Formula & Symmetry & Theory & Result \\
\hline
tetragonal La5IrSe4 & I4/mmm, no. 139 & r2SCAN+rVV10 & average net Bader charge per La atom 1.54 e; average net Bader charge per Ir atom -1.88 e; average net Bader charge per Se atom -1.46 e \\
monoclinic Fe4OF7 & Cm, no. 8 & r2SCAN+U & average net Bader charge per Fe atom 1.70 e; average net Bader charge per O atom -1.23 e; average net Bader charge per F atom -0.80 e \\
orthorhombic Ba6Zn5Ga & Cmmm, no. 65 & r2SCAN & average net Bader charge per Ba atom 1.05 e; average net Bader charge per Zn atom -1.00 e; average net Bader charge per Ga atom -1.30 e \\
tetragonal SrMgPt2Ga & I-4m2, no. 119 & r2SCAN & average net Bader charge per Sr atom 1.42 e; average net Bader charge per Mg atom 1.57 e; average net Bader charge per Pt atom -1.65 e; average net Bader charge per Ga atom 0.32 e \\
rhombohedral Sr2YbPaO6 & R-3m, no. 166 & r2SCAN & average net Bader charge per Sr atom 1.65 e; average net Bader charge per Yb atom 2.13 e; average net Bader charge per Pa atom 2.89 e; average net Bader charge per O atom -1.39 e \\
tetragonal CaRhIrAl2 & P4/nmm, no. 129 & r2SCAN & average net Bader charge per Ca atom 1.44 e; average net Bader charge per Rh atom -1.91 e; average net Bader charge per Ir atom -3.25 e; average net Bader charge per Al atom 1.86 e \\
orthorhombic AgGa4S7 & Pmn21, no. 31 & r2SCAN+rVV10 & average net Bader charge per Ag atom 0.44 e; average net Bader charge per Ga atom 1.31 e; average net Bader charge per S atom -0.81 e \\
tetragonal LaNiAuGa2 & P4/nmm, no. 129 & r2SCAN & average net Bader charge per La atom 1.56 e; average net Bader charge per Ni atom -0.72 e; average net Bader charge per Au atom -0.83 e; average net Bader charge per Ga atom -0.01 e \\
monoclinic Au3Sn4 & C2/m, no. 12 & r2SCAN & average net Bader charge per Au atom -0.80 e; average net Bader charge per Sn atom 0.60 e \\
rhombohedral BiAlO3 & R3c & r2SCAN & average net Bader charge per Bi atom 1.96 e; average net Bader charge per Al atom 2.59 e; average net Bader charge per O atom -1.52 e \\
monoclinic La2MnRhO6 & C2/m, no. 12 & r2SCAN+U & average net Bader charge per La atom 2.15 e; average net Bader charge per Mn atom 1.81 e; average net Bader charge per Rh atom 1.34 e; average net Bader charge per O atom -1.24 e \\
ZnGa3Al2 & P-1 & r2SCAN & average net Bader charge per Zn atom -0.04 e; average net Bader charge per Ga atom -0.57 e; average net Bader charge per Al atom 0.88 e \\